Computed values

compound	case	theory	remark	result
an O vacancy near the interface of amorphous SiO2 on amorphous InGaZnO4	1.6 Å into the amorphous SiO2 from interface 1, at a site bonded to 2 Si + 1 Zn	HSE	one site in one model; a metastable level; a nearby site is lower; a lower state of another sort isn't counted; this method missed its lab check; includes rebonding	energy of the vertical +1 → 0 charge transition level measured from the valence band edge of amorphous InGaZnO4 3.22 eV; Franck-Condon shift in the final state of the +1 → 0 charge transition 1.90 eV; energy of the vertical 0 → +1 charge transition level measured from the valence band edge of amorphous InGaZnO4 -0.04 eV; Franck-Condon shift in the final state of the 0 → +1 charge transition 1.36 eV; offset ΔQ of the potential energy minima in the configuration coordinate diagram, +1/0 6.2 amu^½ Å
interstitial H near the interface of amorphous Al2O3 on amorphous InGaZnO4	4.5 Å into the amorphous InGaZnO4 from interface 1, bonded to 1 O at charge +1, bonded to 1 Ga at charge -1	HSE	one site in one model; one charge is only metastable; the H stays a proton, with its electrons on the stack's own atoms; its depth differs with its charge; this method missed its lab check; includes rebonding	energy of the vertical 0 → +1 charge transition level measured from the valence band edge of amorphous InGaZnO4 1.65 eV; Franck-Condon shift in the final state of the 0 → +1 charge transition 2.57 eV; offset ΔQ of the potential energy minima in the configuration coordinate diagram, +1/0 17.1 amu^½ Å
O vacancy in the vicinity of the a-InGaZnO4/a-HfO2 interface	6.4 Å into the amorphous InGaZnO4 from interface 1, at a site bonded to 1 Ga + 2 In + 1 Zn	HSE	one site in one model; a metastable level; the glass itself may hold the carrier; this method missed its lab check; includes rebonding	energy of the vertical +1 → 0 charge transition level measured from the valence band edge of amorphous InGaZnO4 3.09 eV; Franck-Condon shift in the final state of the +1 → 0 charge transition 1.12 eV; energy of the vertical 0 → +1 charge transition level measured from the valence band edge of amorphous InGaZnO4 0.56 eV; Franck-Condon shift in the final state of the 0 → +1 charge transition 1.41 eV; offset ΔQ of the potential energy minima in the configuration coordinate diagram, +1/0 11.6 amu^½ Å